Task: estimate the PBE result for S10Ta3V (#25) (2 GPa).
Answer: average DOS within approximately ±0.4 eV of the Fermi level 0.449 states/eV per atom

Task: estimate the PBE result for AuGa3 (#38).
Answer: formation energy per atom -0.06 eV/atom